Compound; Space group; Functional; Result
rhombohedral WNb2Ba4O12; R3m, rhombohedral; DFT-HSE06; "electronic permittivity 4.35; refractive index 2.09; birefringence 0.119; reflectance below the gap 0.124; electronic polarisability 34.3 Å³ per formula unit"
tetragonal MoSnInO6; P4_2nm, tetragonal; DFT-HSE06; "electronic permittivity 5.00; refractive index 2.24; birefringence 0.139; reflectance below the gap 0.146; electronic polarisability 14.8 Å³ per formula unit"
monoclinic Ga2Ag2Te3Se; C2, monoclinic; r2SCAN and r2SCAN+rVV10; "electronic permittivity 9.43; ionic permittivity 2.34; refractive index 3.07; birefringence 0.021; reflectance below the gap 0.259; electronic polarisability 40.4 Å³ per formula unit"
trigonal VMgBaF6; P-31c, trigonal; r2SCAN+U and HSE06; "electronic permittivity 2.07; ionic permittivity 4.38; refractive index 1.44; birefringence 0.004; reflectance below the gap 0.032; electronic polarisability 8.83 Å³ per formula unit"
tetragonal cadmium germanium nitride (CdGeN2); I-42d, tetragonal; DFT-HSE06; "electronic permittivity 5.76; refractive index 2.40; birefringence 0.030; reflectance below the gap 0.169; electronic polarisability 7.64 Å³ per formula unit"
orthorhombic Cd4Te3S; Pmn2_1, orthorhombic; r2SCAN and r2SCAN+rVV10; "electronic permittivity 6.90; ionic permittivity 3.19; refractive index 2.63; birefringence 0.026; reflectance below the gap 0.201; electronic polarisability 40.5 Å³ per formula unit"
monoclinic AgLaP4O12; P2_1/c, monoclinic; DFT-r2SCAN; "electronic permittivity 2.76; ionic permittivity 4.47; refractive index 1.66; birefringence 0.023; reflectance below the gap 0.062; electronic polarisability 21.6 Å³ per formula unit"
monoclinic Ba6Te5S; C2/m, monoclinic; DFT-HSE06; "electronic permittivity 5.12; refractive index 2.26; birefringence 0.005; reflectance below the gap 0.150; electronic polarisability 68.5 Å³ per formula unit"